Computed values

DFT (PBEsol) predicts that Cd2ScPd3 (P4/mmm) has a volume of 16.8 Å³ per atom. PET-OMat-S (machine-learned potential) gives CrMn₂Co (Fm3̄m) (+1.6% equibiaxial strain in (110)) a volume of 12.2 Å³ per atom. DFT (PBEsol) gives Fe9Al2In (P-3m1) a net moment of 1.72 μB per atom. TM gives BaCr₂GaO₈ (P3̄) (spin-polarized, FM) a net moment of 0.08 μB per atom. HSE12 gives Nb₈Si (I4/mmm) a density of states within about 0.2 eV of the Fermi level of 0.652 states/eV per atom. rMS-RPBEl predicts that MoZrTi₂O₈ (P422) (P = 3 GPa) has a net moment of 0.17 μB per atom. GW (G₀W₀@r²SCAN) predicts that La₃AuO₆ (P2/m) has a theoretical smallest direct gap of 3.652 eV. HSE06 hybrid DFT gives Sr₂FeAsO₆ (I4/m) (ferromagnetic (110) sheets with alternating magnetization) (remark: doubtful: it includes the strain energy of another functional's geometry) an energy relative to the ferromagnetic start of -29.25 meV per Fe atom. HISS predicts that Ti₂Cu₃ (I4/mmm) has a density of states within about 0.2 eV of the Fermi level of 0.375 states/eV per atom, a spin polarisation near the Fermi level of -9.96 % and a largest spin moment on one atom of 0.798 μB. r2SCAN meta-GGA predicts that Mo₈Cr (I4/mmm) (-2% equibiaxial strain in (001)) has a strain normal to the (001) plane of 1.313 %. HSE06 hybrid DFT gives Zr₄Pd₄In₂BiSb (I4̄) (+0.5% equibiaxial strain in (001)) a strain normal to the (001) plane of -0.484 %. DFT (PBEsol) gives CdSnS₂ (Pmmm) an energy of formation of -0.48 eV per atom.